* PdHf3O8 in P1: DFT (r2SCAN) formation enthalpy -2.9 eV atom⁻¹
* triclinic LaBN2 in P-1: DFT (r2SCAN) formation enthalpy -1.6 eV atom⁻¹
* Nb2CS MAX phase: DFT (r2SCAN) formation enthalpy -0.9 eV atom⁻¹
* orthorhombic TiTa3V8B8C4 in Cmmm: DFT-PBEsol formation enthalpy -0.8 eV atom⁻¹
* monoclinic RbC9 in C2/m: DFT (r2SCAN) formation enthalpy -0.1 eV atom⁻¹
* trigonal Zn4Sb2O9 in P-3c1: DFT (r2SCAN) formation enthalpy -1.6 eV atom⁻¹
* hexagonal TaWC2 in P-6m2: DFT (r2SCAN) formation enthalpy -0.2 eV atom⁻¹
* rhombohedral Hf2Ta2C3 in R-3m: DFT (r2SCAN) formation enthalpy -0.9 eV atom⁻¹
* monoclinic Y6CN2 in C2/m: r2SCAN+rVV10 formation enthalpy -1.0 eV atom⁻¹
* ScZrTiOs3 in P3m1: DFT (r2SCAN) formation enthalpy -0.6 eV atom⁻¹
* orthorhombic ordered Hg0.5Cd0.5S in Pna21: r2SCAN+rVV10 formation enthalpy -0.5 eV atom⁻¹
* NiAs-type MgS in P63/mmc: DFT (r2SCAN) formation enthalpy -1.6 eV atom⁻¹ [expt.: MgS (Fm-3m): formation enthalpy -346 kJ/mol, or -1.793 eV/atom (298.15 K)]
* tetragonal Ba2Mn3Sb2O2 in I4/mmm: DFT (r2SCAN) formation enthalpy -1.5 eV atom⁻¹
* Ca2Bi2O7 in Imma: DFT (r2SCAN) formation enthalpy -1.9 eV atom⁻¹
* trigonal BaCuAlSi2S7 in P31: DFT (r2SCAN) formation enthalpy -1.1 eV atom⁻¹
* Hf3V3BeGe2 in P-62m: DFT-PBEsol formation enthalpy -0.5 eV atom⁻¹